adsorbed Zr atom on the Si termination of C49 ZrSi₂(110), outermost atoms shifted to the lowest-energy configuration found without enlarging the as-cut cell by RPBE (remark: not checked against measurements; its lowest form is Si vacancy plus Zr on Si's site plus 2 × Si adatom; may include the magnetism of the slab's underside; this form of the face wouldn't be stable in equilibrium) -> effective formation energy (against the bulk, stoichiometric crystal at 300 °C) 0.70 eV
intermetallic Al₃Hf in I4/mmm, native Hf interstitial (Hfᵢ), tetragonal D0_22-ordered, space group I4/mmm (No. 139) by DFT-PBEsol (remark: not checked against measurements; its lowest form is Hf on Al's site plus Al interstitial) -> effective formation energy (stoichiometric crystal at 300 °C) 2.05 eV, binding energy (positive if they attract) (Hf on Al's site and Al interstitial) 0.08 eV
Si-site vacancy at the Si-terminated surface of the ThSi₂-type LaSi₂(101) slab, unreconstructed surface by RPBE (remark: not checked against measurements; its lowest form is 2 × Si vacancy plus Si adatom; a lower form of the defect may exist; may not be converged with the cell's size; another, rearranged cut of this plane is lower; this ideal face wouldn't be stable in equilibrium) -> effective formation energy (against the bulk, stoichiometric crystal at 300 °C) -0.65 eV
Si atom adsorbed on the Si-terminated (101) surface of MoSi₂ (space group C11b), unreconstructed, termination with the lowest surface energy by DFT-r2SCAN (remark: not checked against measurements; this ideal face wouldn't be stable in equilibrium; may not be converged with the cell's size) -> effective formation energy (against the bulk, stoichiometric crystal at 300 °C) -0.56 eV